Simulation summary

Crystal, Symmetry, Case, Functional, Remark, E_vac − E_CBM [eV]
SrPb₂F₆(0 0 1) surface, Immm, t_film = 12.4 Å, r2SCAN+rVV10, -, 1.91
CaOBr, C2/m, "nanosheet, 1-layer", r2SCAN+D3(BJ), -, 4.38
Cs₂PdH₂(0 0 1) surface, Pnnm, t_film = 16.3 Å, optB88-vdW, -, 1.57
YHBrI, P-3m1, "sheet, 2 layers", rVV10, -, 3.15
Tl2RuCl2Br4, C2/m, "(001) surface, 11.7 Å film", hybrid DFT (HSE06), -, 5.32
AcAt₃, -, "(0001)-cut slab, ca. 12 Å thick, outermost astatine exchanged for chlorine", hybrid DFT (HSE06), -, 2.51
Sr₃PbTe₄(1 1 0) surface, P4/mmm, t_film = 9.8 Å, DFT (r2SCAN), -, 2.98
Mo₅Se₉Te, Cm, "nanosheet, layer count 2", MS-PBEl, doubtful, 4.12